DFT results

Mg9V2O12 (C2/m) by r²SCAN+U => formation energy per atom -2.9 eV/atom
beta-SnB4O7 by r²SCAN => formation energy per atom -2.4 eV/atom